crystal  symmetry  system  theory  remark  dNN(Ba–N) at q = -2 [angstrom]  Ba off-site displacement, q = -2 [angstrom]
alpha-Si3N4  P31c  Ba on Si's site, on the 6c site with 4 N neighbours at a mean 1.74 Å  DD-RSH-CAM  this charge state isn't settled  2.48  2.31